DFT results

## a-InGaZnO4 obtained at a quenching rate of 270 K ps⁻¹, O atom (bonded to 1 In, 1 Ga and 1 Zn at 1.82 to 2.11 Å), undefected host, quenched structure no. 8
HSE06 on r2SCAN geometries results
remark: such values missed their lab check; a learned potential made the glass; the sign means little, as η is near 1
quadrupole coupling C_Q of ¹⁷O: 2.55 MHz